Al5InTe3Se3 [Cm] by PET-OMAD-S+D3(BJ) (machine-learned potential) -> mean atomic volume 26.3 Å3/atom
PbP2O6 [P21/c], neutral P vacancy (site 1 of 4), supercell size: 72 atoms by DD-r2SCANH -> calculated widest band gap in the vicinity of the Fermi level 4.980 eV, calculated occupied-unoccupied gap 4.980 eV, net spin magnetic moment per cell 1 Bohr magnetons, maximum site-projected spin moment 0.440 Bohr magnetons
Zr2Ba2O5 [P4/mmm], Sr incorporated on the Ba sublattice (8-fold site), 1-in-8 replacement by r2SCAN+SOC -> calculated widest band gap in the vicinity of the Fermi level 2.171 eV
Sn3HfS6Se2 [Pm], neutral Sn vacancy (next to 6 S), supercell size: 24 atoms by r2SCAN+D3(BJ) -> calculated widest band gap in the vicinity of the Fermi level 0.581 eV, calculated occupied-unoccupied gap 0.581 eV